Simulation summary

Within GAM, ordered In$_{0.5}$Al$_{0.5}$P$_{0.25}$As$_{0.75}$ [P3m1, #156] is found to have a calculated band gap of 0.4 eV.